* Cd2Te3I2Br2 [P-3m1]: r2SCAN+D4 magnetic moment 0.0 μB per atom
* MgIn3SnP5 [Cm, no. 8]: r2SCAN+rVV10 magnetic moment 0.0 μB per atom
* Cd2TeSe [I-42d, no. 122]: r2SCAN+rVV10 magnetic moment 0.0 μB per atom
* Sr3Ga2Ge4 [P31m, no. 157]: r²SCAN magnetic moment 0.0 μB per atom
* GaHf4Ge3Te4 [P-42m, no. 111]: r²SCAN magnetic moment 0.0 μB per atom
* PoSe2 [P-3m1]: optB86b-vdW magnetic moment 0.0 μB per atom
* TaV2P [Cmcm, no. 63]: r²SCAN magnetic moment 0.0 μB per atom
* TiMo2C3 [P-3m1]: r²SCAN magnetic moment 0.0 μB per atom
* K2TiTeO6 [Fm-3m]: r²SCAN magnetic moment 0.0 μB per atom
* NaLiC12 [P-6m2, no. 187]: r²SCAN magnetic moment 0.0 μB per atom
* Rb2Si4O9 [P-1, no. 2]: r2SCAN0 magnetic moment 0.0 μB per atom
* Hf3Ti2Nb5O15N5 [P21, no. 4]: HSE magnetic moment 0.0 μB per atom
* CuScO3 [R3c, no. 161]: r2SCAN+U magnetic moment 0.0 μB per atom
* dolomite-type SrSn(BO3)2 [R-3]: r²SCAN magnetic moment 0.0 μB per atom
* LaIr4Sn3Sb9 [R3]: r2SCAN+rVV10 magnetic moment 0.0 μB per atom
* Co2OsGe4 [I4122]: r²SCAN magnetic moment 0.0 μB per atom
* double perovskite strontium copper tellurate: r2SCAN+U magnetic moment 0.0 μB per atom
* DyLu3Hg4 [Im-3m, no. 229]: GGA-PBEsol (remark: 4f moments left out) magnetic moment 0.0 μB per atom
* WO2 (tungsten(IV) oxide) [P63/mmc, no. 194]: r2SCAN+U magnetic moment 0.0 μB per atom
* antifluorite diiridium phosphide: r²SCAN magnetic moment 0.0 μB per atom
* AcAlO3 [Pm-3m]: r²SCAN magnetic moment 0.0 μB per atom
* Mg2Si5As8 [P-42m, no. 111]: r²SCAN magnetic moment 0.0 μB per atom
* TiSnSi2Se6 [P-31c, no. 163]: r2SCAN+rVV10 magnetic moment 0.0 μB per atom
* LuW2C3 [P63/mmc, no. 194]: r²SCAN magnetic moment 0.0 μB per atom